Computed values

Lu2MnFeO6 (P21/c) by a test of r2SCAN+U's magnetic order (no splitting calculated) → HSE06-calculated average altermagnetic (AM) splitting of opposite-spin bands 0.000 eV